Formula & Method & Remark & Result \\
\hline
lanthanum bromide (10-11) on a germanium(100) substrate & r2SCAN+rVV10 with HSE06 band edges & this method missed its lab check & valence band offset of LaBr3 with respect to Ge -3.23 eV; conduction band offset of LaBr3 with respect to Ge 0.51 eV \\
bismuth diselenide (100) on a BaZrN2(001) substrate & r2SCAN+rVV10 with HSE06 band edges & - & valence band offset of BiSe2 with respect to BaZrN2 -0.24 eV; conduction band offset of BiSe2 with respect to BaZrN2 -1.52 eV \\